| crystal | space group | case | method | remark | computed electronic band gap [eV] |
|---|---|---|---|---|---|
| copper(I) dicyanamide | Cmcm | - | mTASK | - | 3.04 |
| Ni7Ge2Si2 | P3m1 | at a pressure of 9 GPa | DFT-PBEsol | - | 0.00 |
| Al4In2P5Sb | P3m1 | - | DFT-HSE06 | - | 0.99 |
| Mg6Te5Se | C2/m | -1.2% uniaxial strain along [010] | DFT-HSE06 | - | 1.09 |
| dinickel nitride | Pbcn | - | HSE03 | - | 0.00 |
| Sn4GeSi3 | P3m1 | - | DFT-HSE06 | - | 0.00 |
| C3Se8 | P-1 | at a pressure of 1 GPa | HSE06+D3 | - | 1.79 |
| CuPt5Co4 | P4/mmm | under biaxial strain of +1% in the (001) plane | HISS | - | 0.00 |
| V3TaTi2C4 | P-3m1 | - | HISS | doubtful: the cell isn't fully relaxed | 0.00 |
| CuPtF4 | Immm | - | DFT-r2SCAN | - | 0.00 |
| Cu3Y3CdMg2 | Amm2 | under biaxial strain of -1.5% in the (001) plane | r2SCAN+D3(BJ)-ATM | - | 0.00 |
| HgZnMg4As4 | P3m1 | - | TPSS | - | 0.18 |